Calculated properties

At the GGA-PBE level, orthorhombic B2CoFe (Pbcm, orthorhombic) (superlattice, 2/2 stacking) (remark: not the ground state) shows a mean distance from Fe to its 7 nearest neighbours of 2.126 Å.

At the GGA-PBEsol level, orthorhombic FeMnSi4W2 (Pmc2_1, orthorhombic) (superlattice, 2/2 stacking) shows a mean distance from Fe to its 7 nearest neighbours of 2.482 Å.